Calculated properties

## RhRuHfGe (I-4m2, no. 119)
r2SCAN results
mean Bader basin volume V_Bader of Hf: 11.9 Å³
mean Bader basin volume V_Bader of Ru: 17.3 Å³
mean Bader basin volume V_Bader of Rh: 17.1 Å³
mean Bader basin volume V_Bader of Ge: 14.5 Å³